According to HSE06, Pb2ZrTiO6 (I4mm) has a calculated E_g^dir of 3.87 eV and a calculated E_gap with SO coupling of 3.12 eV. At the r2SCAN+U level, VOF (#43) shows a modulus of rigidity (G) of 93 GPa and a modulus of elasticity in tension of 239 GPa. At the r2SCAN+U level, ZnNi2GeO5 (#11) shows a net magnetic moment μ of 0.00 μB per atom. According to r2SCAN+rVV10, zinc-blende CdTe (F-43m) has a decomposition energy for loss of solid cadmium of 1.03 eV per Cd atom. At the r2SCAN level, LiTaNb2N4 (#34) shows a modulus of rigidity (G) of 197 GPa and a modulus of elasticity in tension of 478 GPa. According to r2SCAN, the (110) surface of Li5SbSe (I41md) has an E_surf of 0.48 J/m^2. According to r2SCAN, Sc7Si3 (#186) has a ΔH_f of -0.59 eV atom⁻¹. At the r2SCAN level, BaSn3 (#166) (NSP calculation) shows a crystallographic density D_x of 5.69 g/cm³, an E_coh per atom of 3.44 eV atom⁻¹ and a D(E_F) of 0.039 per eV per atom. At the PBEsol level, V9InSn2 (#165) shows a modulus of rigidity (G) of 15 GPa and a modulus of elasticity in tension of 44 GPa. At the r2SCAN level, CuGaAl2PN5 (#1) shows a ΔH_f of -0.87 eV atom⁻¹. At the HSE06 level, Ag2ZnIn (#59) shows a calculated band-gap energy of 0.00 eV. According to r2SCAN+rVV10, Sc3Si4Bi3 (#194) has a cell volume per atom of 22.6 A^3/atom.